First-principles data

formula & symmetry & system & theory & remark & result \\
\hline
ScRhCuZn & #119 & - & r2SCAN & - & mean interband ε2 from 800 to 2500 nm 29 \\
Mg$_4$VN$_4$ & #2 & - & r2SCAN & - & elastic constant (C24) -7.3 GPa; elastic constant (C25) -3.0 GPa; elastic constant (C26) -6.1 GPa; elastic constant (C34) 5.8 GPa; elastic constant (C35) -2.8 GPa; elastic constant (C36) 22.9 GPa \\
Rb$_2$KNpCl$_8$ & #10 & - & r2SCAN+rVV10 & - & calculated band gap 0.49 eV \\
SrCu$_4$BiP$_2$ & #123 & - & r2SCAN & - & colour CIELAB (L*) 69; colour CIELAB (a*) 5; colour CIELAB (b*) 3; colour CIELAB (C*) 6 \\
RbHgClF$_2$ & #123 & - & r2SCAN shifted to the HSE06 gap & - & calculated onset above band gap 2.13 eV; onset of direct absorption at 10 per μm 4.49 eV; direct absorption at 589 nm 0.00 per μm; efficiency of an ideal solar cell 0.5 μm thick by direct absorption 0.1 % \\
MgGa$_2$Br$_8$ & #12 & - & r2SCAN+rVV10 & - & nearest neighbours (Ga–Br) 2.28 Å; nearest neighbours (Mg–Br) 2.66 Å \\
Ti5AgGa3 & P63/mcm & - & r2SCAN & - & elastic constant (C11) 223 GPa; elastic constant (C12) 99.0 GPa; elastic constant (C13) 49.3 GPa; elastic constant (C33) 256 GPa; elastic constant (C44) 57.1 GPa \\
CsWOBr4 & C2 & - & HSE06 & - & sizes of the largest moments within atomic spheres (W) 0.33 μB \\
Li$_2$FeTeO$_6$ & #1 & - & r2SCAN+U & - & field gradient Vzz (Fe) 0.89 ×10²¹ V/m²; field gradient's asymmetry (Fe) 0.81; field gradient Vzz (Te) -12.2 ×10²¹ V/m²; field gradient's asymmetry (Te) 0.08 \\
Cu$_2$TeS$_3$ & #9 & - & r2SCAN & - & electron effective mass 0.69 electron masses \\
C$_8$H$_7$IO$_3$ & #2 & - & r2SCAN+rVV10 & - & formation energy -0.31 eV per atom \\
Sc3Mg3PtSi2 & P-62m & - & r2SCAN & - & colour CIELAB (L*) 75; colour CIELAB (a*) -3; colour CIELAB (b*) -4; colour CIELAB (C*) 5 \\
HgSnS & #63 & - & r2SCAN+rVV10 & - & elastic constant (C11) 49.1 GPa; elastic constant (C12) 26.7 GPa; elastic constant (C13) 14.1 GPa; elastic constant (C22) 25.7 GPa; elastic constant (C23) 17.1 GPa; elastic constant (C33) 74.8 GPa \\
hexagonal Laves phase CeOs$_2$ & - & - & r2SCAN & - & electrons per atom (filled shells, Ce 5d) 2.5; band centre from the Fermi level (filled shells, Ce 5d) -2.92 eV; electrons per atom (filled shells, Ce 4f) 1.1; band centre from the Fermi level (filled shells, Ce 4f) -1.02 eV; electrons per atom (filled shells, Os 5d) 6.8; band centre from the Fermi level (filled shells, Os 5d) -2.92 eV \\
Pu$_3$Ga$_4$Al$_7$ & #12 & - & r2SCAN & - & electrons per atom (filled shells, Pu 6d) 2.7; band centre from the Fermi level (filled shells, Pu 6d) -3.06 eV; electrons per atom (filled shells, Pu 5f) 5.5; band centre from the Fermi level (filled shells, Pu 5f) -0.92 eV; electrons per atom (filled shells, Ga 4s) 0.9; band centre from the Fermi level (filled shells, Ga 4s) -7.08 eV \\
Pd$_5$PtSb$_2$ & #55 & - & r2SCAN & - & interband ε2 (3 eV) 13; interband ε2 (5 eV) 7.3 \\
LaSbO$_3$ & #11 & 121Sb Mössbauer effect & r2SCAN+rVV10 & - & isomer shift against InSb (Sb) -0.58 mm/s; quadrupole coupling (Sb) 15.86 mm/s; field gradient Vzz (Sb) -36.2 ×10²¹ V/m²; field gradient's asymmetry (Sb) 0.06 \\
(CS$_2$)(S$_{12}$) & #166 & - & r2SCAN+rVV10 shifted to the HSE06 gap & - & refractive index at long wavelengths 2.23; electronic permittivity 4.99; refractive index at 589 nm 2.36; birefringence at long wavelengths 0.115; birefringence at 589 nm 0.135; Abbe number 12 \\
NbNi$_4$P$_{16}$ & #15 & - & r2SCAN & - & elastic constant (C44) 79.9 GPa; elastic constant (C55) 96.4 GPa; elastic constant (C66) 86.6 GPa; elastic constant (C15) 9.2 GPa; elastic constant (C25) -5.6 GPa; elastic constant (C35) -1.5 GPa \\
C$_{15}$H$_{16}$N$_4$O$_4$ & #20 & - & r2SCAN+rVV10 & - & nearest neighbours (H–O) 0.98 Å; nearest neighbours (H–N) 1.03 Å; nearest neighbours (C–H) 1.08 Å; nearest neighbours (C–O) 1.24 Å; nearest neighbours (C–N) 1.29 Å; nearest neighbours (C–C) 1.38 Å \\
RbYTe2 & P63/mmc & - & r2SCAN+rVV10 & - & electron effective mass 0.52 electron masses \\
Cs$_2$HfI$_5$Cl & #107 & - & r2SCAN+rVV10 shifted to the HSE06 gap & - & onset of direct absorption at 1 per μm 3.20 eV; calculated onset above band gap 0.22 eV; onset of direct absorption at 10 per μm 3.47 eV; direct absorption at 589 nm 0.00 per μm; efficiency of an ideal solar cell 0.5 μm thick by direct absorption 3.1 % \\
CaZn$_2$IrO$_6$ & #15 & - & r2SCAN & - & hole mass (at 21° from [101]) 1.2 m_e; hole mass (at 9° from [10−1]) 2.8 m_e; hole mass (along b) 6.3 m_e \\
Tb3GaO6 & Cmc21 & - & r2SCAN shifted to the HSE06 gap & 4f levels left out & onset of direct absorption at 1 per μm 5.57 eV; calculated onset above band gap 0.24 eV; onset of direct absorption at 10 per μm 6.22 eV; direct absorption at 589 nm 0.00 per μm; efficiency of an ideal solar cell 0.5 μm thick by direct absorption 0.0 % \\